Calculated properties

Compound & Space group & Method & Remark & Result \\
\hline
L12 NbRu3 & - & GGA-PBEsol & - & volume 14 Å³ per atom \\
HgMg3SeTe3 & R3m & LAK & - & calculated band gap 1.6 eV \\
C4MoSi3 & P3m1 & MACE-MPA-0 (machine-learned potential) & without LO-TO splitting & top optical phonon 809 cm⁻¹ \\
Br6CaMgTl2 & R-3 & MACE-MPA-0 (machine-learned potential) & - & bulk modulus 21 GPa \\
RuNi2Al2Ge & I4/mmm & SevenNet-0 (machine-learned potential) & doubtful: the cell and its end members may not have kept one structure & energy of mixing from RuNi2Al3 and RuNi2Ge3 in the P4/mmm structure -6.275 meV/atom \\
CsLuO2 & P63/mmc & r2SCAN meta-GGA & - & hole mass (harmonic mean over directions) 1.245 m_e \\
ordered HgS0.5Se0.5 & I-42d & GGA-PBEsol & - & shear modulus (Hill average) 15.02 GPa; Young's modulus (Hill average) 41.33 GPa; elastic constant C11 66.22 GPa; elastic constant C12 50.21 GPa; elastic constant C13 50.33 GPa; elastic constant C33 66.05 GPa \\
AgAlTe2 & P-4m2 & LAK & - & mean electron mass 0.14 electron masses \\